DFT results

KAuSe [Cmcm, no. 63]; HSE06+D3; calculated bandgap energy: 2.7 eV
Na3ScF6 [P21/c]; PBE; calculated bandgap energy: 6.8 eV
K₂W₃Mo₃Te₆ [P6̄, no. 174]; HSE06; calculated bandgap energy: 0.4 eV
Ni₄H₃ [Pm3̄m, no. 221]; PBE; calculated bandgap energy: 0.0 eV
CaMn4O8 [C2/m]; r²SCANh; calculated bandgap energy: 2.2 eV
Ba₂AgSb [Fm3̄m, no. 225]; HSEsol; calculated bandgap energy: 0.4 eV
CsLiAu2 [Pmmn]; DD-r²SCANH with spin-orbit coupling; calculated bandgap energy: 1.2 eV
wurtzite LiF; HSE06; calculated bandgap energy: 10.0 eV; vs experiment: LiF (Fm-3m): band gap 14.0 eV
Ca2OI2 [R-3m]; HSE06; calculated bandgap energy: 3.1 eV
Fe₆CuGa [Fm3̄m, no. 225]; r²SCAN; calculated bandgap energy: 0.0 eV
Ca3LaSb3 [R3c]; PBEsol; calculated bandgap energy: 0.1 eV
CsKO₂ [P6̄2m, no. 189]; HSE06; calculated bandgap energy: 4.0 eV
Ag2PdF4 [P4/mmm]; HSE06; calculated bandgap energy: 2.4 eV
AgAuSe [Cmcm]; an optimally tuned hybrid with spin-orbit coupling; calculated bandgap energy: 1.2 eV
Ag₂HgO₂ [P4₁2₁2, no. 92]; r²SCAN+rVV10; calculated bandgap energy: 0.7 eV
RbYO₂ [R3̄m, no. 166]; HSE06; calculated bandgap energy: 5.2 eV